Computed values

- ordered Sb2Se1.5Te1.5, two-dimensional structure, ε_xx = +2.25%, other strain components zero, x ∥ shortest lattice vector: HSE06@PBE electron affinity 4.7 eV